Calculated properties

rev-vdW-DF2 predicts that Mn incorporated on the Si sublattice in CdI2-type SiS2 (1 in 9) has a substitution energy E_sub of -0.11 eV.
PET-OMat-S (machine-learned potential) predicts that a (101) slab of SnAu2 in I4/mmm (6.8 Å film) has a specific surface energy of 0.40 J m-2.
DFT-LDA gives the neutral Sr vacancy in BeSrAsH in P4/nmm (32-atom cell, from the pure elements) (remark: doubtful: it includes the strain energy of another functional's geometry) a defect formation energy of 5.36 eV.
DFT (PBEsol) predicts that N incorporated on the C sublattice (next to 3 Cr and 3 Hf) in Al2CrHf3C2 in P3m1 (1 in 8) has a density of states within about 0.4 eV of the Fermi energy of 0.485 states/eV per atom, a spin polarisation near the Fermi level of 0.08 %, a net magnetic moment of the simulation cell (spin only) of 0.203 μB and a largest on-site spin moment of 0.051 μB.
r2SCAN meta-GGA gives a (101) slab of PdTa in P4/mmm (11.5 Å film) a mean NN distance of 2.766 Å, a film thickness measured between the outermost atomic centers of 9.194 Å and a shortest nearest-neighbor distance of 2.756 Å.
DFT-LDA gives a (100) slab of PdFeP in P4/nmm (10.8 Å film) a density of states within about 0.2 eV of the Fermi energy of 0.882 states/eV per atom, a spin polarisation near the Fermi level of -26.14 % and a largest on-site spin moment of 1.968 μB.
DFT (PBEsol) predicts that a (11-20) slab of Nb2TaC2 in R-3m (6.3 Å film) has a workfunction of 3.60 eV.
HSE06 hybrid DFT gives Pb incorporated on the Bi sublattice (8-fold site) in Bi5La3Mg in P63/mcm (1 in 20) a density of states within about 0.4 eV of the Fermi energy of 0.461 states/eV per atom.
SCAN+rVV10 gives RbCsH2Br2Cl2 in C2 an enthalpy of mixing ΔH_mix from the I422 end members CsRbH2Cl4 and CsRbH2Br4 of -6.692 meV per atom.
DFT (PBEsol) predicts that AlCa2Sr in P4/mmm has a lowest optical phonon frequency at Γ (imaginary shown as negative) of 65.80 cm⁻¹.
WC predicts that a (110) slab of TiSc2As3 in I4/mmm (8.0 Å film) has a density of states within about 0.2 eV of the Fermi energy of 0.388 states/eV per atom.
r2SCAN+rVV10+SOC predicts that a (110) slab of GaInAsSb in P2221 (13.0 Å film) has a conduction band minimum below the vacuum level of 4.08 eV.
r2SCAN meta-GGA predicts that Mg incorporated on the Mo sublattice in Mo2C in P-31m (1 in 18) has a substitution energy E_sub of 0.29 eV.
MS-PBEl predicts that a (0001) slab of In2Pd2Sc in P-3m1 (16.4 Å film) has a specific surface energy of 1.00 J m-2.
rVV10 predicts that Br incorporated on the Te sublattice (next to 2 Mo and 1 Re) in ReVMo2Te8 in Pmm2 (12.5% Br) has a density of states within about 0.4 eV of the Fermi energy of 0.491 states/eV per atom, a spin polarisation near the Fermi level of -11.58 % and a largest on-site spin moment of 0.734 μB.
rev-vdW-DF2 gives B11 AgTi a density of states within about 0.4 eV of the Fermi energy of 0.618 states/eV per atom.
mBEEF predicts that a neutral Sr vacancy (11-fold site) in Sr6SiSn2 in P31m (27-atom cell, from the pure elements) (remark: doubtful: it includes the strain energy of another functional's geometry) has a defect formation energy of 1.54 eV.
HSE06 hybrid DFT gives a neutral Zr vacancy (next to 8 Au and 4 Zr) in Zr3Au2In in P4/mmm (24-atom cell, from the pure elements) (remark: doubtful: it includes the strain energy of another functional's geometry) a defect formation energy of 2.12 eV.
MACE-MPA-0 (machine-learned potential) predicts that W incorporated on the Ta sublattice (14-fold site) in Ta2Se in P4/nmm (1 in 16) (remark: doubtful: it includes the strain energy of another functional's geometry) has a substitution energy E_sub of 0.27 eV.
BEEF-vdW predicts that Ni substituting for Mn in YMnB4 in Pbam (1 in 8) has a density of states within about 0.4 eV of the Fermi energy of 0.329 states/eV per atom, a spin polarisation near the Fermi level of -6.14 %, a net magnetic moment of the simulation cell (spin only) of 7.651 μB and a largest on-site spin moment of 1.718 μB.
HSE06 hybrid DFT gives a (001) slab of Mo6WTa5 in Immm (20.3 Å film) a density of states within about 0.2 eV of the Fermi energy of 0.575 states/eV per atom.
DFT (PBEsol) gives the (100) surface of In4SbSe3 in I4/mmm (11.8 Å film) a density of states within about 0.2 eV of the Fermi energy of 0.336 states/eV per atom.
r2SCAN+SOC predicts that vanadium incorporated on the Ti sublattice in Al4ZnNi2Ti in I4/mmm (1 in 4) has a density of states within about 0.4 eV of the Fermi energy of 0.375 states/eV per atom.
r2SCAN meta-GGA predicts that Ca2Pd2CuGe3 in Pm has an average volume per atom of 19.3 Å³ per atom.
PET-OMat-S (machine-learned potential) gives a (10-11) slab of Ni7Mo6 in R-3m (4.0 Å film) a specific surface energy of 2.55 J m-2.
vdW-DF3-opt2 predicts that a (11-20) slab of GaSc4C2Sb in P-6m2 (5.0 Å film) has a density of states within about 0.2 eV of the Fermi energy of 0.402 states/eV per atom.
HSE06 hybrid DFT gives a (001) slab of BaAs2P in C2/m (4.5 Å film) a computed bandgap energy of 0.79 eV.
DFT-LDA predicts that Sb substituting for Bi in Ca2BiAsO6 in Cmc21 (1 in 4) has a computed widest band gap in the vicinity of the Fermi level of 2.894 eV and a computed gap between the highest occupied and lowest unoccupied levels of 2.894 eV.
r2SCAN meta-GGA predicts that the neutral C vacancy in CsCO3 in R-3c (40-atom cell, from the pure elements) (remark: doubtful: the cells may be in different spin or electronic states, so their differences needn't come from the stated change) has a defect formation energy of 3.98 eV.
r2SCAN meta-GGA gives the (010) surface of InGaAl3As5 in Cm (6.1 Å film) a specific surface energy of 0.80 J m-2.
DFT (PBEsol) predicts that a (010) slab of NiHfP in Pnma (5.5 Å film) has a workfunction of 4.18 eV.
DFT (PBEsol) predicts that a (11-20) slab of Al2Ga3P4Sb in R3m (7.9 Å film) has a conduction band minimum below the vacuum level of 4.28 eV.